P replacing Si at the Σ11 (113)[1-10] STGB in fluorite-structure CoSi2, one solute per 0.94 nm² of boundary area by r²SCAN (remark: not checked against measurements) -> minimum segregation energy over all sites, relative to a substitutional site in bulk CoSi2 (negative if bound) -0.26 eV